LDA run on PbTiCl6 [R3], sheet, 1 layer (remark: doubtful) finished: electron affinity = 5.81 eV
PET-OMat-S (machine-learned potential) run on PtCdAl4 [R-3m], (11-20) surface, 8.5 Å film finished: γ_surf = 0.96 J m⁻²